Relaxed structures from a DFT study of P on Si's site next to a vacancy of Si in SiO2 (P3221)

They can include metastable forms and reference structures, such as a clean host or a free molecule. Learned potentials proposed many of the starting structures, and made any amorphous part.

A periodic cell (O96PSi46, charge +1, net moment 2 μB), relaxed in HSE06:
143
Lattice="-12.4556 4.3147 0 -2.4911 -12.9442 0 7.4733 4.3147 10.9336" pbc="T T T"
Si -6.19 -2.057 0.008
Si -8.579 2.119 0.113
Si -6.113 -10.673 0.156
O -2.392 -6.399 0.423
O -12.186 2.459 0.576
O -7.411 -6.118 0.712
O -4.654 -10.367 0.824
O -9.745 -7.334 0.833
O -4.786 -1.863 0.758
O -9.892 -1.661 0.828
O -7.17 2.414 0.832
O -4.916 -6.889 0.903
O -12.369 -2.551 0.999
O -7.371 -2.466 1.019
O -2.229 -2.339 1.196
O -9.714 1.874 1.228
Si -11.272 -7.043 1.295
O -4.647 1.935 1.344
O -2.279 -11.012 1.446
Si -6.26 -6.579 1.742
Si -1.369 -6.612 1.655
Si -8.758 -2.247 1.815
Si -11.214 2.046 1.789
P -3.631 -10.804 1.931
Si -3.682 -2.226 1.86
Si -6.116 2.092 1.992
O -11.086 -5.631 2.171
O -11.725 -8.129 2.407
O -9.269 -3.662 2.393
O -6.692 -7.921 2.513
O -4.097 -3.613 2.545
O 0.765 -3.64 2.48
O -1.916 -7.817 2.584
O -1.278 -5.297 2.589
O -1.789 0.863 2.562
O -6.557 0.703 2.684
O -6 -5.41 2.812
O 1.21 -1.104 2.907
O -3.764 -9.68 3.025
O -8.47 -1.151 2.98
O -3.577 -1.055 2.964
O -6.069 3.28 3.094
Si -10.233 -4.676 3.215
Si -0.187 -4.491 3.462
Si -10.241 4.287 3.543
Si -5.098 -4.325 3.582
Si -7.429 -8.68 3.727
Si -2.77 -8.567 3.725
Si -7.526 -0.07 3.706
Si -2.508 -0.088 3.669
O -11.281 -3.782 4.082
O 0.743 -5.503 4.302
O -9.251 -5.424 4.294
O -6.096 -3.257 4.263
O 1.433 1.157 4.279
O -0.986 -3.522 4.475
O -1.382 -0.919 4.467
O -8.477 1.028 4.46
O -3.862 3.379 4.528
O -3.715 -7.574 4.588
O -1.772 -9.313 4.739
O -4.179 -5.003 4.706
O -3.332 0.809 4.689
O -9.413 3.51 4.729
O -8.046 -7.643 4.782
O -6.605 -0.75 4.834
Si 1.134 -6.845 5.105
Si -1.054 -2.202 5.382
Si -8.564 2.339 5.36
Si 1.292 2.29 5.414
Si -8.586 -6.303 5.494
Si -6.187 -2.178 5.458
Si -3.545 2.16 5.513
Si -3.798 -6.287 5.586
O -9.861 -2.323 5.772
O -7.173 2.893 5.911
O 0.434 -1.99 6.045
O 2.712 2.602 6.101
O -2.343 -6.045 6.233
O -4.763 -2.083 6.189
O 0.066 -7.096 6.288
O -7.39 -5.638 6.415
O -2.232 2.5 6.363
O -7.337 -2.594 6.51
O -2.159 -2.371 6.542
O -4.789 1.86 6.489
O -7.255 6.24 6.541
O 0.283 1.757 6.554
O -4.894 -6.406 6.767
O 3.054 -2.537 6.815
Si -8.826 -2.254 7
Si -6.159 2.396 7.083
Si -1.18 -6.613 7.188
Si 3.786 2.215 7.238
Si 1.39 -2.24 7.29
Si -3.586 -2.143 7.282
Si -1.075 2.016 7.374
Si -6.24 -5.958 7.567
O 3.607 -5.05 7.593
O -6.975 1.155 7.746
O 1.122 -3.633 8.016
Si 3.958 -3.567 7.993
O 3.31 0.87 7.996
O -1.73 -7.844 8.051
O -3.593 -0.762 8.107
O -1.446 0.652 8.138
O -5.88 3.582 8.104
O 3.223 -7.586 8.163
O -0.716 -5.459 8.21
O -3.816 -3.319 8.347
O 1.477 -0.981 8.25
O 3.922 3.42 8.302
O -4.204 5.656 8.377
O -0.92 3.163 8.477
O -5.934 -4.728 8.642
Si 0.098 -4.377 9.047
Si -2.601 0.043 9.085
Si 2.37 0.116 9.054
Si -5.099 4.549 9.132
Si 2.37 -8.527 9.15
Si -0.038 4.293 9.183
Si -4.678 -4.024 9.513
O 3.513 -3.142 9.458
O -0.853 -3.221 9.601
O -6.675 -1.286 9.571
O 1.374 1.102 9.816
O -3.45 1.19 9.814
O 6.2 1 9.947
O 1.437 -7.602 10.081
O -3.867 -5.267 10.094
O 3.282 -0.648 10.139
O 5.867 3.601 10.1
O -4.216 3.663 10.15
O -1.041 5.167 10.07
O -1.93 -0.914 10.193
O 1.027 3.652 10.2
O 0.928 -5.046 10.255
O -6.156 -0.501 10.298
Si 3.614 -2.109 10.724
O -4.708 -2.984 10.84
Si -1.246 -2.231 10.81
Si -3.754 2.321 10.92
Si 6.255 2.277 10.922

A periodic cell (O96PSi46, net moment 1 μB), relaxed in HSE06:
143
Lattice="-12.4556 4.3147 0 -2.4911 -12.9442 0 7.4733 4.3147 10.9336" pbc="T T T"
Si -11.218 -1.983 0.01
Si -6.11 -10.629 0.114
Si -1.202 -2.01 0.079
Si -8.586 2.12 0.109
O -2.358 -6.263 0.592
O -7.397 -6.141 0.729
O -4.757 -1.852 0.736
O -12.185 2.531 0.683
O -4.658 -10.348 0.814
O -9.776 -7.269 0.793
O -9.842 -1.665 0.79
O -7.188 2.432 0.838
O -4.885 -6.856 1
O -7.332 -2.493 1.02
O -12.319 -2.499 1.086
Si -11.308 -6.963 1.232
O -9.721 1.835 1.211
O -2.216 -2.351 1.276
O -4.657 1.952 1.282
O -2.34 -11.119 1.519
Si -6.265 -6.587 1.782
Si -1.317 -6.605 1.762
Si -8.725 -2.252 1.798
Si -11.182 2.047 1.85
Si -3.699 -2.246 1.873
P -3.689 -10.818 1.958
Si -6.112 2.073 1.97
O -11.107 -5.572 2.164
O -11.805 -8.058 2.291
O -9.246 -3.662 2.384
O -6.701 -7.937 2.54
O -4.129 -3.655 2.507
O 0.759 -3.653 2.485
O -1.866 -7.863 2.62
O -6.511 0.654 2.626
O -1.951 0.91 2.593
O -1.235 -5.352 2.771
O -6.055 -5.42 2.871
O -3.782 -9.662 3.024
O -8.453 -1.154 2.955
O 1.326 -1.161 3.021
O -3.655 -1.088 2.995
O -6.058 3.239 3.092
Si -10.243 -4.631 3.218
Si -0.156 -4.448 3.546
Si -10.128 4.305 3.544
Si -5.112 -4.333 3.586
Si -7.463 -8.692 3.742
Si -2.758 -8.592 3.747
Si -2.637 -0.067 3.699
Si -7.53 -0.043 3.671
O -11.232 -3.674 4.095
O -6.069 -3.217 4.241
O -9.296 -5.403 4.313
O -8.468 1.097 4.318
O 1.508 1.121 4.334
O 0.811 -5.388 4.427
O -0.993 -3.437 4.474
O -1.483 -0.846 4.498
O -3.686 -7.574 4.602
O -3.906 3.404 4.594
O -9.064 3.658 4.572
O -4.187 -5.004 4.712
O -3.522 0.811 4.692
O -1.787 -9.37 4.762
O -8.13 -7.646 4.754
O -6.655 -0.728 4.839
Si 1.177 -6.771 5.167
Si -8.561 2.343 5.339
Si -6.205 -2.152 5.441
Si -1.108 -2.132 5.403
Si -8.621 -6.305 5.494
Si 1.321 2.258 5.451
Si -3.793 -6.285 5.595
Si -3.578 2.165 5.55
O -9.848 -2.247 5.886
O -7.128 2.676 5.996
O 0.314 -1.87 6.102
O -4.803 -2.005 6.2
O -2.153 2.44 6.23
O 2.722 2.628 6.153
O 0.069 -7.075 6.301
O -2.346 -6.031 6.255
O -7.391 -5.667 6.387
O -7.324 -2.661 6.479
O -2.235 -2.372 6.525
O 2.869 -2.373 6.516
O 0.328 1.725 6.607
O -7.258 6.248 6.576
O -4.695 1.932 6.674
O -4.899 -6.418 6.768
Si -8.769 -2.299 7.079
Si -1.175 -6.595 7.206
Si 1.423 -2.239 7.204
Si -6.151 2.314 7.223
Si -3.633 -2.137 7.29
Si -1.072 2.012 7.341
Si 3.779 2.178 7.285
Si -6.26 -5.984 7.556
O -8.661 -0.862 7.824
O 1.111 -3.646 7.926
O -1.714 -7.85 8.045
O 3.298 0.811 7.989
O -6.768 1.043 7.993
O 3.276 -7.749 8.133
O -1.499 0.687 8.134
O -0.732 -5.455 8.246
O -3.61 -0.791 8.168
O -5.974 3.582 8.19
O -3.871 -3.361 8.296
O 1.443 -1.053 8.288
O -0.975 3.209 8.403
O 3.916 3.339 8.401
O -4.23 5.623 8.354
O -5.974 -4.758 8.641
Si -7.772 0.077 8.774
Si 0.126 -4.333 9
Si 2.395 -0.004 9.044
Si -2.618 0.055 9.105
Si 2.373 -8.563 9.182
Si -0.042 4.273 9.152
Si -5.125 4.546 9.16
Si -4.719 -4.023 9.496
O -0.838 -3.191 9.583
O -6.808 -1.033 9.617
O 3.759 -3.404 9.777
O -3.486 1.179 9.849
O 1.449 0.985 9.879
O 1.45 -7.54 10.015
O 6.241 1.048 10.015
O -3.918 -5.262 10.108
O 3.352 -0.808 10.057
O 1.013 3.55 10.121
O -0.999 5.168 10.067
O 0.951 -4.991 10.229
O -1.875 -0.861 10.199
O 5.833 3.63 10.22
O -4.213 3.666 10.164
O -6.123 -0.347 10.516
O -4.728 -2.929 10.768
Si -1.225 -2.207 10.793
Si 3.696 -2.173 10.827
Si 1.317 2.198 10.923

A periodic cell (O96PSi46, charge +1, net moment 2 μB), relaxed in DD-r2SCAN (41.7% exact exchange):
143
Lattice="-12.2604 4.2471 0 -2.4521 -12.7414 0 7.3562 4.2471 10.7833" pbc="T T T"
Si -6.056 -1.967 0.014
Si -1.185 -1.929 0.047
Si -8.443 2.115 0.138
Si -6.015 -10.424 0.165
O -2.313 -6.267 0.413
O -11.945 2.474 0.574
O -7.284 -5.995 0.689
O -4.621 -1.78 0.684
O -4.536 -10.167 0.782
O -9.617 -7.177 0.849
O -9.663 -1.597 0.776
O -7.009 2.374 0.79
O -4.805 -6.74 0.95
O -12.122 -2.462 1.035
O -7.172 -2.4 1.072
Si -11.143 -6.893 1.284
O -2.125 -2.309 1.277
O -9.518 1.846 1.29
O -4.523 1.925 1.374
O -2.22 -10.872 1.471
Si -6.176 -6.48 1.733
Si -1.329 -6.514 1.654
Si -8.588 -2.201 1.797
Si -3.611 -2.21 1.837
Si -11.023 2.013 1.797
P -3.573 -10.646 1.905
Si -6.002 2.043 1.973
O -10.981 -5.508 2.165
O -9.137 -3.604 2.325
O -11.598 -7.996 2.356
O -6.626 -7.839 2.433
O -4.111 -3.599 2.423
O 0.722 -3.611 2.411
O -1.889 -7.741 2.521
O -1.819 0.831 2.47
O -1.29 -5.25 2.637
O -6.462 0.653 2.616
O -5.97 -5.367 2.858
O -3.711 -9.562 3.017
O -8.363 -1.142 2.988
O -3.55 -1.098 2.986
O 1.18 -1.122 2.951
O -5.991 3.187 3.103
Si -10.126 -4.547 3.172
Si -0.222 -4.381 3.445
Si -5.062 -4.243 3.53
Si -10.102 4.242 3.528
Si -2.53 -0.055 3.62
Si -7.345 -8.527 3.683
Si -2.742 -8.426 3.686
Si -7.429 -0.048 3.67
O -11.155 -3.612 3.987
O -6.026 -3.14 4.172
O 1.382 1.181 4.239
O -9.181 -5.256 4.284
O 0.701 -5.307 4.365
O -1.023 -3.346 4.362
O -8.36 1.075 4.374
O -3.674 -7.397 4.493
O -1.394 -0.77 4.486
O -3.4 0.879 4.544
O -3.81 3.43 4.548
O -1.767 -9.121 4.739
O -7.98 -7.454 4.66
O -4.12 -4.847 4.659
O -9.236 3.536 4.714
O -6.525 -0.676 4.824
Si 1.127 -6.677 5.068
Si -1.028 -2.08 5.321
Si -8.41 2.347 5.307
Si -8.453 -6.137 5.421
Si -6.072 -2.103 5.389
Si 1.307 2.298 5.376
Si -3.715 -6.133 5.503
Si -3.467 2.176 5.451
O -9.652 -2.279 5.668
O 0.47 -1.913 5.932
O -7.009 2.836 5.854
O 2.748 2.607 5.989
O -2.247 -5.919 6.101
O -4.633 -2.031 6.058
O -2.082 2.419 6.189
O 0.131 -6.965 6.289
O -7.223 -5.487 6.274
O -7.167 -2.533 6.471
O -2.072 -2.281 6.513
O -4.625 1.893 6.514
O -7.075 6.193 6.533
O 0.391 1.759 6.574
O -4.766 -6.251 6.708
O 3.025 -2.483 6.744
Si -8.663 -2.231 6.919
Si -6.032 2.357 7.045
Si -1.159 -6.506 7.113
Si 1.371 -2.199 7.193
Si -3.516 -2.091 7.193
Si 3.749 2.188 7.165
Si -1.018 1.964 7.291
Si -6.132 -5.82 7.453
O 3.53 -4.985 7.536
O -6.843 1.107 7.661
O 3.243 0.825 7.838
O -1.772 -7.749 7.891
O 1.058 -3.589 7.877
Si 3.902 -3.514 7.911
O 3.173 -7.532 8.023
O -3.592 -0.737 8.035
O -1.435 0.606 8.005
O -5.84 3.527 8.083
O -0.76 -5.395 8.192
O -3.764 -3.272 8.225
O 1.429 -0.985 8.191
O -4.163 5.59 8.216
O 3.827 3.33 8.286
O -0.961 3.082 8.417
O -5.877 -4.616 8.544
Si 0.047 -4.265 8.946
Si 2.317 0.135 8.934
Si -2.601 0.086 8.972
Si -5.049 4.542 9.031
Si 2.293 -8.36 9.064
Si -0.092 4.242 9.064
O 3.445 -3.053 9.346
Si -4.639 -3.911 9.399
O -0.894 -3.088 9.44
O -6.653 -1.177 9.54
O -3.421 1.277 9.633
O 1.349 1.159 9.653
O 6.077 1.111 9.796
O 1.364 -7.351 9.877
O -1.085 5.145 9.902
O -3.851 -5.117 10.041
O 3.221 -0.585 10.037
O -1.958 -0.822 10.119
O -4.17 3.714 10.082
O 0.972 3.668 10.103
O 5.711 3.66 10.108
O 0.871 -4.848 10.189
O -6.079 -0.425 10.232
Si 3.573 -2.034 10.604
O -4.669 -2.846 10.677
Si -1.256 -2.141 10.676
Si -3.674 2.362 10.781

A periodic cell (O96PSi46, net moment 1 μB), relaxed in DD-r2SCAN (41.7% exact exchange):
143
Lattice="-12.2604 4.2471 0 -2.4521 -12.7414 0 7.3562 4.2471 10.7833" pbc="T T T"
Si -11.034 -1.917 0.012
Si -6.017 -10.439 0.105
Si -1.19 -1.965 0.1
Si -8.463 2.076 0.117
O -2.283 -6.142 0.569
O -11.964 2.473 0.647
O -7.27 -6.053 0.687
O -4.619 -1.827 0.661
O -9.634 -1.638 0.735
O -4.55 -10.199 0.759
O -9.651 -7.142 0.808
O -7.037 2.342 0.783
O -4.776 -6.743 1.037
O -12.088 -2.454 1.108
O -7.157 -2.463 1.062
Si -11.184 -6.855 1.217
O -2.138 -2.37 1.319
O -9.538 1.765 1.254
O -4.543 1.883 1.29
O -2.267 -10.958 1.508
Si -6.181 -6.517 1.759
Si -1.288 -6.531 1.75
Si -3.636 -2.257 1.839
Si -8.575 -2.242 1.774
Si -11.01 1.974 1.834
P -3.62 -10.686 1.908
Si -6.005 1.98 1.936
O -11.665 -7.976 2.24
O -11.018 -5.489 2.154
O -9.132 -3.641 2.307
O -4.141 -3.651 2.414
O 0.705 -3.65 2.425
O -6.635 -7.879 2.451
O -1.871 -7.805 2.535
O -1.919 0.826 2.479
O -6.43 0.57 2.56
O -1.242 -5.341 2.815
O -6.025 -5.398 2.889
O -3.747 -9.578 2.999
O -8.363 -1.181 2.957
O 1.272 -1.192 3.014
O -3.617 -1.134 2.979
O -5.976 3.109 3.076
Si -10.15 -4.539 3.168
Si -0.197 -4.374 3.529
Si -5.09 -4.279 3.534
Si -10.008 4.222 3.506
Si -7.446 -0.059 3.63
Si -2.635 -0.062 3.626
Si -7.388 -8.568 3.683
Si -2.75 -8.479 3.688
O -11.117 -3.537 3.992
O -6.029 -3.147 4.154
O -8.361 1.104 4.231
O -9.238 -5.265 4.298
O 1.439 1.117 4.258
O -1.038 -3.314 4.369
O -3.666 -7.434 4.496
O 0.766 -5.228 4.477
O -1.505 -0.753 4.51
O -3.54 0.879 4.516
O -8.088 -7.489 4.607
O -3.869 3.437 4.608
O -8.954 3.622 4.557
O -1.791 -9.202 4.735
O -4.149 -4.886 4.665
O -6.585 -0.695 4.819
Si 1.164 -6.636 5.119
Si -1.086 -2.055 5.344
Si -8.421 2.311 5.281
Si -8.51 -6.181 5.409
Si -6.1 -2.111 5.37
Si 1.306 2.232 5.385
Si -3.73 -6.171 5.507
Si -3.515 2.155 5.467
O -9.64 -2.24 5.77
O -6.977 2.608 5.899
O -4.666 -1.99 6.042
O 0.361 -1.836 5.974
O 2.722 2.588 6.031
O -2.269 -5.947 6.116
O -2.064 2.358 6.086
O -7.248 -5.565 6.243
O 0.124 -6.977 6.289
O -7.152 -2.617 6.458
O 2.863 -2.361 6.48
O -2.143 -2.316 6.511
O -7.107 6.152 6.545
O 0.379 1.689 6.573
O -4.571 1.887 6.626
O -4.791 -6.307 6.702
Si -8.621 -2.319 6.998
Si -1.167 -6.531 7.119
Si 1.402 -2.245 7.111
Si -6.041 2.224 7.136
Si -3.574 -2.126 7.194
Si -1.048 1.924 7.241
Si 3.717 2.11 7.193
Si -6.171 -5.893 7.437
O 3.679 -5.168 7.794
O 1.027 -3.65 7.777
O 3.207 0.731 7.818
O -6.666 0.939 7.847
O -1.762 -7.801 7.869
O 3.208 -7.746 7.973
O -1.52 0.593 7.963
O -3.635 -0.815 8.099
O -5.915 3.457 8.134
O -0.791 -5.434 8.214
O -3.847 -3.357 8.157
O 1.389 -1.109 8.231
O -4.204 5.507 8.181
O -1.007 3.067 8.347
O 3.801 3.213 8.355
O -5.934 -4.697 8.542
Si -7.679 0.046 8.677
Si 0.06 -4.273 8.889
Si 2.315 -0.009 8.918
Si -2.632 0.053 8.977
Si -0.103 4.185 9.024
Si -5.086 4.479 9.035
Si 2.289 -8.45 9.069
Si -4.696 -3.952 9.374
O -0.891 -3.113 9.421
O 3.685 -3.297 9.623
O -6.745 -1.02 9.565
O 1.38 1.03 9.678
O -3.466 1.221 9.664
O 1.389 -7.351 9.797
O 6.092 1.093 9.828
O -1.064 5.114 9.87
O -3.907 -5.147 10.044
O 3.259 -0.735 9.981
O 0.949 3.554 10.041
O 0.887 -4.854 10.143
O -1.9 -0.81 10.103
O -4.179 3.672 10.082
O 5.668 3.622 10.182
O -6.039 -0.325 10.42
O -4.693 -2.838 10.602
Si -1.239 -2.156 10.649
Si 3.644 -2.104 10.697
Si 1.308 2.19 10.77

A periodic cell (O96PSi46, charge +1, net moment 2 μB), relaxed in r2SCAN:
143
Lattice="-12.2978 4.2601 0 -2.4596 -12.7802 0 7.3787 4.2601 10.8319" pbc="T T T"
Si -6.057 -1.962 0.01
Si -1.185 -1.918 0.058
Si -8.459 2.112 0.133
Si -6.03 -10.44 0.152
O -2.276 -6.261 0.403
O -11.959 2.502 0.567
O -4.525 -10.185 0.747
O -7.269 -5.999 0.669
O -4.594 -1.76 0.653
O -9.647 -1.589 0.741
O -6.996 2.361 0.762
O -9.631 -7.177 0.888
O -4.774 -6.76 1.002
O -12.118 -2.474 1.069
O -7.149 -2.419 1.106
Si -11.185 -6.905 1.294
O -2.101 -2.353 1.31
O -9.522 1.832 1.313
O -4.502 1.893 1.385
O -2.196 -10.916 1.47
Si -6.184 -6.511 1.749
Si -1.311 -6.546 1.673
Si -8.599 -2.218 1.797
Si -3.614 -2.235 1.839
Si -11.046 2.007 1.807
P -3.571 -10.695 1.894
Si -6.002 2.013 1.971
O -11.069 -5.51 2.195
O -9.167 -3.637 2.303
O -11.629 -8.044 2.356
O -6.649 -7.899 2.415
O 0.722 -3.653 2.396
O -4.155 -3.642 2.387
O -1.83 0.794 2.426
O -1.889 -7.81 2.499
O -6.476 0.604 2.598
O -1.304 -5.298 2.701
O -6.023 -5.41 2.915
O -3.742 -9.62 3.042
O -8.417 -1.165 3.019
O 1.18 -1.151 2.993
O -3.571 -1.136 3.023
O -6.01 3.153 3.126
Si -10.191 -4.532 3.188
Si -0.234 -4.376 3.476
Si -5.095 -4.255 3.544
Si -2.562 -0.04 3.624
Si -10.131 4.251 3.551
Si -7.388 -8.552 3.693
Si -2.756 -8.463 3.694
Si -7.467 -0.053 3.681
O -11.226 -3.551 3.976
O -6.067 -3.127 4.173
O 1.366 1.193 4.241
O -9.255 -5.213 4.344
O -1.064 -3.295 4.337
O -8.413 1.097 4.354
O -3.7 -7.405 4.48
O 0.704 -5.244 4.463
O -3.479 0.939 4.482
O -8.083 -7.452 4.616
O -1.42 -0.696 4.557
O -3.836 3.514 4.632
O -4.121 -4.823 4.687
O -1.774 -9.131 4.782
O -9.245 3.582 4.766
O -6.563 -0.648 4.874
Si 1.144 -6.656 5.109
Si -1.034 -2.048 5.345
Si -8.426 2.355 5.333
Si -8.493 -6.137 5.44
Si -6.082 -2.093 5.413
Si 1.321 2.308 5.403
Si -3.708 -6.138 5.513
Si -3.476 2.201 5.467
O -9.637 -2.277 5.667
O 0.492 -1.9 5.934
O -6.999 2.819 5.879
O -4.61 -2.009 6.043
O 2.788 2.623 5.993
O -2.213 -5.929 6.088
O -2.045 2.403 6.158
O -7.218 -5.499 6.264
O 0.182 -6.98 6.369
O -7.147 -2.544 6.539
O -2.049 -2.288 6.573
O 0.433 1.747 6.632
O -4.595 1.879 6.584
O -7.067 6.206 6.602
O -4.743 -6.27 6.749
O 3.039 -2.509 6.783
Si -8.672 -2.263 6.957
Si -6.032 2.33 7.096
Si -1.159 -6.536 7.15
Si 1.365 -2.224 7.225
Si -3.523 -2.1 7.224
Si 3.763 2.175 7.204
Si -1.012 1.945 7.311
Si -6.141 -5.849 7.473
O 3.52 -5.039 7.628
O -6.84 1.052 7.702
O 3.246 0.781 7.839
O -1.798 -7.814 7.88
O 1.025 -3.637 7.884
O 3.197 -7.633 8.023
Si 3.922 -3.552 7.969
O -1.446 0.567 8.012
O -3.64 -0.756 8.102
O -3.788 -3.318 8.228
O -5.887 3.503 8.16
O -4.168 5.569 8.207
O -0.823 -5.435 8.282
O 1.404 -1.02 8.261
O 3.802 3.3 8.365
O -1 3.062 8.462
O -5.921 -4.648 8.598
Si 0.008 -4.274 8.996
Si -2.624 0.093 9.014
Si 2.316 0.122 8.973
Si 2.281 -8.396 9.106
Si -0.115 4.241 9.088
Si -5.076 4.559 9.071
Si -4.662 -3.926 9.439
O 3.456 -3.07 9.411
O -0.936 -3.067 9.465
O -6.699 -1.164 9.626
O -3.454 1.316 9.64
O 1.341 1.174 9.678
O 6.079 1.159 9.807
O 1.343 -7.325 9.857
O -1.125 5.164 9.913
O -3.847 -5.118 10.101
O 3.238 -0.569 10.101
O -1.969 -0.777 10.204
O 0.965 3.7 10.154
O 5.699 3.713 10.214
O -4.189 3.765 10.163
O 0.848 -4.82 10.267
O -6.068 -0.398 10.306
O -4.686 -2.831 10.714
Si -1.256 -2.121 10.733
Si 3.606 -2.03 10.669
Si -3.672 2.388 10.828

A periodic cell (O96PSi46, net moment 1 μB), relaxed in r2SCAN:
143
Lattice="-12.2978 4.2601 0 -2.4596 -12.7802 0 7.3787 4.2601 10.8319" pbc="T T T"
Si -11.057 -1.909 0.011
Si -6.03 -10.464 0.092
Si -1.195 -1.965 0.104
Si -8.479 2.075 0.111
O -2.25 -6.114 0.567
O -4.596 -1.823 0.631
O -11.98 2.487 0.63
O -4.535 -10.222 0.724
O -7.256 -6.051 0.666
O -9.626 -1.632 0.708
O -9.665 -7.142 0.844
O -7.024 2.327 0.754
O -4.749 -6.759 1.082
O -12.089 -2.471 1.136
O -7.141 -2.481 1.099
Si -11.226 -6.869 1.229
O -2.118 -2.409 1.349
O -9.543 1.753 1.276
O -4.521 1.852 1.304
O -2.235 -10.997 1.502
Si -1.273 -6.558 1.767
Si -6.189 -6.542 1.77
Si -8.59 -2.258 1.78
Si -3.641 -2.279 1.844
Si -11.037 1.967 1.839
P -3.61 -10.735 1.895
Si -6.005 1.953 1.936
O -11.694 -8.027 2.242
O -11.1 -5.495 2.187
O -9.161 -3.674 2.294
O -6.658 -7.933 2.429
O -4.179 -3.686 2.399
O 0.706 -3.689 2.418
O -1.914 0.785 2.437
O -1.88 -7.864 2.507
O -6.446 0.528 2.552
O -6.074 -5.434 2.94
O -1.245 -5.392 2.882
O -3.774 -9.635 3.022
O -8.419 -1.199 2.993
O -3.64 -1.158 3.007
O 1.262 -1.213 3.043
O -5.996 3.084 3.097
Si -10.209 -4.53 3.188
Si -10.047 4.232 3.526
Si -0.202 -4.376 3.562
Si -5.126 -4.289 3.557
Si -7.484 -0.061 3.647
Si -2.656 -0.05 3.63
Si -7.426 -8.592 3.688
Si -2.765 -8.509 3.693
O -11.179 -3.488 3.991
O -6.08 -3.14 4.167
O -8.41 1.128 4.222
O 1.414 1.135 4.25
O -9.302 -5.232 4.356
O -1.072 -3.283 4.359
O -3.697 -7.442 4.483
O -3.588 0.936 4.469
O -8.174 -7.492 4.569
O 0.778 -5.178 4.564
O -1.524 -0.699 4.571
O -8.991 3.66 4.614
O -4.16 -4.865 4.704
O -3.887 3.514 4.671
O -1.794 -9.201 4.773
O -6.623 -0.669 4.87
Si 1.185 -6.621 5.162
Si -8.447 2.32 5.313
Si -8.545 -6.189 5.43
Si -6.11 -2.1 5.402
Si -1.086 -2.033 5.373
Si 1.316 2.247 5.405
Si -3.729 -6.181 5.522
Si -3.521 2.185 5.48
O -9.622 -2.238 5.778
O -6.978 2.61 5.918
O -4.639 -1.97 6.025
O 0.39 -1.822 5.978
O 2.759 2.6 6.032
O -2.241 -5.961 6.109
O -2.041 2.367 6.075
O -7.247 -5.579 6.239
O 0.172 -6.994 6.367
O -7.126 -2.615 6.543
O 2.891 -2.396 6.535
O -2.116 -2.326 6.577
O 0.408 1.683 6.618
O -7.102 6.153 6.606
O -4.775 -6.337 6.748
O -4.555 1.878 6.672
Si -8.631 -2.343 7.046
Si 1.404 -2.271 7.147
Si -1.168 -6.563 7.157
Si -3.579 -2.137 7.224
Si 3.73 2.097 7.225
Si -6.049 2.2 7.172
Si -1.048 1.91 7.262
Si -6.184 -5.927 7.462
O 0.995 -3.697 7.784
O 3.206 0.694 7.822
O -1.784 -7.867 7.864
O 3.654 -5.216 7.891
O -6.671 0.877 7.852
O 3.228 -7.833 7.982
O -1.535 0.551 7.957
O -3.877 -3.4 8.16
O -3.683 -0.836 8.164
O -5.961 3.422 8.209
O -4.22 5.483 8.178
O -0.848 -5.474 8.3
O 1.375 -1.148 8.303
O -1.036 3.038 8.405
O 3.782 3.193 8.418
O -5.977 -4.735 8.601
Si -7.703 0.035 8.737
Si 0.026 -4.287 8.936
Si 2.307 -0.014 8.96
Si -2.654 0.058 9.013
Si 2.28 -8.487 9.108
Si -0.122 4.185 9.055
Si -5.119 4.487 9.075
Si -4.718 -3.967 9.415
O -0.929 -3.1 9.449
O 3.701 -3.278 9.667
O -6.765 -1.041 9.654
O 1.356 1.053 9.693
O -3.493 1.259 9.669
O 1.373 -7.342 9.787
O 6.082 1.124 9.839
O -1.107 5.134 9.88
O -3.898 -5.146 10.102
O 3.267 -0.697 10.059
O 0.945 3.596 10.107
O 0.871 -4.837 10.214
O -1.906 -0.769 10.176
O -4.198 3.72 10.163
O 5.661 3.664 10.27
O -6.021 -0.275 10.469
O -4.71 -2.826 10.641
Si -1.239 -2.137 10.704
Si 3.677 -2.082 10.762
Si 1.323 2.208 10.816
